formula & functional & remark & k_ex per path, adatom ↔ surface atom (T = 25 °C) [s⁻¹] & k_ex per path, adatom ↔ surface atom (T = 100 °C) [s⁻¹] & k_ex per path, adatom ↔ surface atom (T = 250 °C) [s⁻¹] & k_ex per path, adatom ↔ surface atom (T = 400 °C) [s⁻¹] \\
\hline
single Co adatom on Cu(100) with 0.25 ML Al substituted into the top layer & transition-state theory on r2SCAN+rVV10 & not checked against measurements; a lower route may have been missed; the added element's arrangement is assumed; the prefactor is assumed, and may be tenfold off & 0.00023 & 0.42 & 2200 & 260000 \\